Simulation summary

Q: What does RPBE give for a perfect crystal of fcc Cu (pulled normal to (221) at 0 K with the lateral lattice held and no shear, in its smallest cell, which allows no slip, tension positive)?
A: The normal stress σ at a strain of 0% is 0.0 GPa, the normal stress σ at a strain of 3% is 5.1 GPa, the normal stress σ at a strain of 6% is 9.1 GPa, the normal stress σ at a strain of 9% is 12.3 GPa, the normal stress σ at a strain of 12% is 14.6 GPa and the normal stress σ at a strain of 15% is 16.0 GPa.

Q: What does r²SCAN give for a defect-free single crystal of face-centered cubic Ag (0 K tensile loading normal to (111), laterally clamped and unsheared, slip excluded by the minimal cell, tension-positive convention)?
A: The normal stress σ at a strain of 0% is -0.1 GPa, the normal stress σ at a strain of 3% is 4.0 GPa, the normal stress σ at a strain of 6% is 7.3 GPa, the normal stress σ at a strain of 9% is 9.8 GPa, the normal stress σ at a strain of 12% is 11.4 GPa and the normal stress σ at a strain of 15% is 12.4 GPa.